Computed values

## pair of neutral H and P atoms in vacuum, lowest state found, referenced to the free atoms
scalar-relativistic MP2 results
remark: not checked against measurements
interaction energy (0.05 Å apart): 3137.4 eV
interaction energy (0.07 Å apart): 2019.9 eV
interaction energy (0.1 Å apart): 1217.6 eV
interaction energy (0.125 Å apart): 861.6 eV
interaction energy (0.15 Å apart): 637.0 eV
interaction energy (0.2 Å apart): 382.4 eV

## pair of neutral Mg and Re atoms in vacuum, lowest state found, referenced to the free atoms
scalar-relativistic r²SCAN results
remark: not checked against measurements; lacks spin-orbit coupling, which matters here
interaction energy (1.5 Å apart): 14.29 eV
interaction energy (1.6 Å apart): 9.692 eV
interaction energy (1.8 Å apart): 4.447 eV
interaction energy (2 Å apart): 2.016 eV
interaction energy (2.2 Å apart): 0.567 eV
interaction energy (2.4 Å apart): -0.098 eV

## pair of neutral Ne and Ru atoms in vacuum, lowest state found, referenced to the free atoms
scalar-relativistic ωB97M-V results
remark: not checked against measurements
interaction energy (1.1 Å apart): 44.62 eV
interaction energy (1.2 Å apart): 28.86 eV
interaction energy (1.3 Å apart): 18.74 eV
interaction energy (1.4 Å apart): 12.23 eV
interaction energy (1.5 Å apart): 7.886 eV
interaction energy (1.6 Å apart): 5.171 eV

## pair of neutral P and As atoms in vacuum, lowest state found, referenced to the free atoms
scalar-relativistic ωB97M-V results
remark: not checked against measurements
interaction energy (0.5 Å apart): 993.7 eV
interaction energy (0.6 Å apart): 558.2 eV
interaction energy (0.7 Å apart): 319.0 eV
interaction energy (0.8 Å apart): 193.5 eV
interaction energy (0.9 Å apart): 123.3 eV
interaction energy (1 Å apart): 80.66 eV

## pair of neutral S and Pd atoms in vacuum, lowest state found, referenced to the free atoms
scalar-relativistic Hartree-Fock results
remark: not checked against measurements
interaction energy (0.6 Å apart): 772.6 eV
interaction energy (0.7 Å apart): 470.8 eV
interaction energy (0.8 Å apart): 288.5 eV
interaction energy (0.9 Å apart): 172.0 eV
interaction energy (1 Å apart): 103.7 eV
interaction energy (1.1 Å apart): 63.79 eV

## pair of neutral Ti and As atoms in vacuum, lowest state found, referenced to the free atoms
scalar-relativistic LDA results
remark: not checked against measurements
interaction energy (0.25 Å apart): 7848.9 eV
interaction energy (0.3 Å apart): 5097.4 eV
interaction energy (0.35 Å apart): 3505.3 eV
interaction energy (0.4 Å apart): 2494.8 eV
interaction energy (0.45 Å apart): 1741.6 eV
interaction energy (0.5 Å apart): 1239.7 eV

## pair of neutral Cl and Sr atoms in vacuum, lowest state found, referenced to the free atoms
scalar-relativistic Hartree-Fock results
remark: not checked against measurements
interaction energy (0.5 Å apart): 1244.9 eV
interaction energy (0.6 Å apart): 713.8 eV
interaction energy (0.7 Å apart): 449.4 eV
interaction energy (0.8 Å apart): 298.0 eV
interaction energy (0.9 Å apart): 201.1 eV
interaction energy (1 Å apart): 134.6 eV

## pair of neutral O and Ar atoms in vacuum, lowest state found, referenced to the free atoms
scalar-relativistic r²SCAN results
remark: not checked against measurements
interaction energy (0.8 Å apart): 73.64 eV
interaction energy (0.9 Å apart): 41.28 eV
interaction energy (1 Å apart): 23.26 eV
interaction energy (1.1 Å apart): 13.22 eV
interaction energy (1.2 Å apart): 7.671 eV
interaction energy (1.3 Å apart): 4.640 eV

## pair of neutral Cu and Pb atoms in vacuum, lowest state found, referenced to the free atoms
scalar-relativistic ωB97M-V results
remark: not checked against measurements
interaction energy (0.8 Å apart): 509.3 eV
interaction energy (0.9 Å apart): 315.3 eV

## pair of neutral S and Bi atoms in vacuum, lowest state found, referenced to the free atoms
scalar-relativistic ωB97M-V results
remark: not checked against measurements
interaction energy (0.3 Å apart): 7811.5 eV
interaction energy (0.35 Å apart): 5286.1 eV
interaction energy (0.4 Å apart): 3688.0 eV
interaction energy (0.45 Å apart): 2633.9 eV
interaction energy (0.5 Å apart): 1927.3 eV
interaction energy (0.6 Å apart): 1104.7 eV

## an isolated pair of neutral N and Au atoms, lowest electronic state found, relative to the separate atoms
scalar-relativistic PBE0 results
remark: not checked against measurements
interaction energy (0.2 Å apart): 8666.8 eV
interaction energy (0.25 Å apart): 5356.0 eV
interaction energy (0.3 Å apart): 3490.8 eV
interaction energy (0.35 Å apart): 2344.1 eV
interaction energy (0.4 Å apart): 1629.5 eV
interaction energy (0.45 Å apart): 1168.8 eV

## pair of neutral V and Hf atoms in vacuum, lowest state found, referenced to the free atoms
scalar-relativistic Hartree-Fock results
remark: not checked against measurements; lacks spin-orbit coupling, which matters here
interaction energy (1 Å apart): 132.9 eV
interaction energy (1.1 Å apart): 83.90 eV
interaction energy (1.2 Å apart): 53.72 eV
interaction energy (1.3 Å apart): 34.74 eV
interaction energy (1.4 Å apart): 22.49 eV
interaction energy (1.5 Å apart): 14.97 eV

## pair of neutral Tc and Cs atoms in vacuum, lowest state found, referenced to the free atoms
scalar-relativistic Hartree-Fock results
remark: not checked against measurements
interaction energy (0.8 Å apart): 673.9 eV
interaction energy (0.9 Å apart): 432.1 eV
interaction energy (1 Å apart): 284.8 eV
interaction energy (1.1 Å apart): 188.9 eV
interaction energy (1.2 Å apart): 127.3 eV
interaction energy (1.3 Å apart): 86.12 eV

## pair of neutral He and Tc atoms in vacuum, lowest state found, referenced to the free atoms
scalar-relativistic CCSD(T) results
remark: not checked against measurements
interaction energy (1.3 Å apart): 4.856 eV
interaction energy (1.4 Å apart): 3.464 eV
interaction energy (1.5 Å apart): 2.690 eV
interaction energy (1.6 Å apart): 2.177 eV
interaction energy (1.8 Å apart): 1.267 eV
interaction energy (2 Å apart): 0.826 eV

## pair of neutral Hg and Bi atoms in vacuum, lowest state found, referenced to the free atoms
scalar-relativistic r²SCAN results
remark: not checked against measurements; lacks spin-orbit coupling, which matters here
interaction energy (2 Å apart): 6.092 eV
interaction energy (2.2 Å apart): 2.577 eV
interaction energy (2.4 Å apart): 1.101 eV
interaction energy (2.6 Å apart): 0.309 eV
interaction energy (2.8 Å apart): -0.014 eV
interaction energy (3 Å apart): -0.125 eV

## pair of neutral Rh and Ba atoms in vacuum, lowest state found, referenced to the free atoms
scalar-relativistic LDA results
remark: not checked against measurements
interaction energy (0.35 Å apart): 9166.6 eV
interaction energy (0.4 Å apart): 6351.7 eV
interaction energy (0.45 Å apart): 4585.6 eV
interaction energy (0.5 Å apart): 3389.0 eV
interaction energy (0.6 Å apart): 1904.1 eV
interaction energy (0.7 Å apart): 1097.5 eV

## an isolated pair of neutral Na and Si atoms, lowest electronic state found, relative to the separate atoms
scalar-relativistic Hartree-Fock results
remark: not checked against measurements
interaction energy (0.1 Å apart): 11461.1 eV
interaction energy (0.125 Å apart): 8052.1 eV
interaction energy (0.15 Å apart): 5952.4 eV
interaction energy (0.2 Å apart): 3542.3 eV
interaction energy (0.25 Å apart): 2239.8 eV
interaction energy (0.3 Å apart): 1483.4 eV

## pair of neutral Co and Ru atoms in vacuum, lowest state found, referenced to the free atoms
scalar-relativistic r²SCAN results
remark: not checked against measurements
interaction energy (0.7 Å apart): 540.5 eV
interaction energy (0.8 Å apart): 303.5 eV

## pair of neutral Li and Y atoms in vacuum, lowest state found, referenced to the free atoms
scalar-relativistic LDA results
remark: not checked against measurements
interaction energy (0.1 Å apart): 8114.4 eV
interaction energy (0.125 Å apart): 5617.8 eV
interaction energy (0.15 Å apart): 4065.0 eV
interaction energy (0.2 Å apart): 2350.2 eV
interaction energy (0.25 Å apart): 1510.1 eV
interaction energy (0.3 Å apart): 1044.3 eV

## pair of neutral He and Te atoms in vacuum, lowest state found, referenced to the free atoms
scalar-relativistic ωB97M-V results
remark: not checked against measurements
interaction energy (0.35 Å apart): 624.6 eV
interaction energy (0.4 Å apart): 445.1 eV
interaction energy (0.45 Å apart): 327.5 eV
interaction energy (0.5 Å apart): 247.8 eV
interaction energy (0.6 Å apart): 149.9 eV
interaction energy (0.7 Å apart): 93.08 eV

## pair of neutral Si and Cd atoms in vacuum, lowest state found, referenced to the free atoms
scalar-relativistic MP2 results
remark: not checked against measurements
interaction energy (1.8 Å apart): 3.050 eV
interaction energy (2 Å apart): 0.693 eV
interaction energy (2.2 Å apart): -0.285 eV
interaction energy (2.4 Å apart): -0.584 eV

## pair of neutral Na and Mo atoms in vacuum, lowest state found, referenced to the free atoms
scalar-relativistic MP2 results
remark: not checked against measurements
interaction energy (0.6 Å apart): 514.4 eV
interaction energy (0.7 Å apart): 299.6 eV
interaction energy (0.8 Å apart): 187.7 eV
interaction energy (0.9 Å apart): 124.7 eV
interaction energy (1 Å apart): 84.78 eV
interaction energy (1.1 Å apart): 57.83 eV

## an isolated pair of neutral Ru and La atoms, lowest electronic state found, relative to the separate atoms
scalar-relativistic LDA results
remark: not checked against measurements
interaction energy (0.35 Å apart): 9086.1 eV
interaction energy (0.4 Å apart): 6280.4 eV
interaction energy (0.45 Å apart): 4522.5 eV
interaction energy (0.5 Å apart): 3334.8 eV
interaction energy (0.6 Å apart): 1866.6 eV
interaction energy (0.7 Å apart): 1069.9 eV

## an isolated pair of neutral N and Fe atoms, lowest electronic state found, relative to the separate atoms
scalar-relativistic r²SCAN results
remark: not checked against measurements
interaction energy (0.125 Å apart): 8952.5 eV
interaction energy (0.15 Å apart): 6508.0 eV
interaction energy (0.2 Å apart): 3713.0 eV
interaction energy (0.25 Å apart): 2286.6 eV
interaction energy (0.3 Å apart): 1503.8 eV
interaction energy (0.35 Å apart): 1042.9 eV